First-principles data

LiGdHg16Be2Se20 [P-4], (210) surface / r2SCAN / γ_surf: 0.24 J/m2
Co3HfB2 [P6/mmm, no. 191], (11-22)-oriented surface, NM calculation / r2SCAN / E_vac − E_F: 4.28 eV